First-principles data

crystal & space group & functional & remark & result \\
\hline
rhombohedral HgIn$_{4}$P$_{4}$S & R3m, rhombohedral & r2SCAN+rVV10 and r2SCAN & signs depend on the cell's orientation & e$_{15}$ -0.08 C m⁻²; e$_{22}$ -0.07 C m⁻²; e$_{31}$ 0.03 C m⁻²; e$_{33}$ 0.27 C m⁻² \\
orthorhombic BaLaAlO$_{4}$ (barium lanthanum aluminum oxide) & P2$_{1}$2$_{1}$2$_{1}$, orthorhombic & r2SCAN & signs depend on the cell's orientation & e$_{14}$ -0.07 C m⁻²; e$_{25}$ -0.13 C m⁻²; e$_{36}$ -0.01 C m⁻² \\